With r2SCAN, we obtain for the (21-34) surface of Bi3ScS6 [R-3] a surface energy of 0.34 J m⁻². With r2SCAN, we obtain for AgIn2AsS2 [I-4m2] a net magnetization of 0.00 Bohr magnetons per atom. With r2SCAN, we obtain for Ti3WMo2B4 [Amm2] an average volume per atom of 11.3 Å³/atom. Calculations on Ag2MgGeO4 [I-4] with perturbation theory (r2SCAN) yield an electronic relative permittivity εel provided to AMSET of 4.1. With r2SCAN, we obtain for beta-hafnium oxide phosphate an average volume per atom of 13.1 Å³/atom. Calculations on MnVO4 [Cmcm] with HSE06 yield a theoretical Eg^dir of 2.74 eV. Calculations on AgZnGaSe3 [Cm] with HSE06 yield an average volume per atom of 24.5 Å³/atom. With r2SCAN, we obtain for NdPd2Ag3 [Imm2] (remark: 4f moments left out) a net magnetization of 0.00 Bohr magnetons per atom. Calculations on the (302) SrPt2As2 surface [P2_1/c] with r2SCAN+rVV10 yield a work function Φ of 3.89 eV. Calculations on RbCO2N5 [Cc] with at 0 K, r2SCAN+rVV10 yield a largest clamped electro-optic coefficient of 3.18 pm/V, a largest n³r at constant strain of 12.6 pm/V and a constant-strain n³r normalised by the permittivity along the field for the most favourable direction of 2.89 pm/V. Calculations on the (211) yttrium ruthenate pyrochlore surface with r2SCAN yield a surface energy of 1.81 J m⁻². Calculations on BaCe(PO4)2 (barium cerium(IV) phosphate) [C2/m] with r2SCAN+rVV10 yield an average volume per atom of 15.1 Å³/atom.